Calculated properties

According to r2SCAN+rVV10, the reaction Ta-O-H* + SiCl4 → Ta-O-SiCl3* + HCl (next cycle's ligand exchange; following O-H* + TaCl5 → O-TaCl4* + HCl and then O-TaCl4* + H2O → O-TaCl3(OH)* + HCl and then O-TaCl3(OH)* + H2O → O-TaCl2(OH)2* + HCl and then O-TaCl2(OH)2* + H2O → O-TaCl(OH)3* + HCl and then O-TaCl(OH)3* + H2O → O-Ta(OH)4* + HCl; the grafted Ta is bonded to one O and one OH of the surface) on (101) face of α-cristobalite (SiO2) bearing 4.9 single silanols (≡Si–OH) per square nanometre (A_cell = 1.63 nm²) has an E_HOMO (slab, vs. vacuum, before reaction) of -7.53 eV, a vacuum-aligned lowest empty level of the slab before the surface reaction of -1.79 eV, a vacuum-referenced highest occupied level of the reacted slab once any volatile product has desorbed of -8.04 eV and an E_LUMO − E_vac of the slab after reaction, with any gaseous byproduct removed of -2.56 eV.

At the r2SCAN+rVV10 level, the reaction O-H* + AlMe2Cl → O-AlMe2* + HCl (first ligand exchange) on hydroxylated α-Al2O3(0001) with 15.3 bridging OH per nm² (A_cell = 1.37 nm²) shows an E_HOMO (slab, vs. vacuum, before reaction) of -5.57 eV, a vacuum-aligned lowest empty level of the slab before the surface reaction of -0.59 eV, a vacuum-referenced highest occupied level of the reacted slab once any volatile product has desorbed of -5.52 eV and an E_LUMO − E_vac of the slab after reaction, with any gaseous byproduct removed of -1.18 eV.

According to r2SCAN+rVV10, the etch step (*Si)(*SiH)Si(OH)2 + HF(g) → (*Si)SiF(OH)2 + *SiH2 (HF breaking the Si-Si chain bond; once the site has reacted with 1 H2O) on Si(110):H (1 H per top Si) (A_cell = 1.25 nm²) (remark: its k-points omit Γ, so the gap may be too wide) has a HOMO level of the slab before the etch step (E_vac = 0) of -5.18 eV and a LUMO level of the slab before the etch step (E_vac = 0) of -3.14 eV.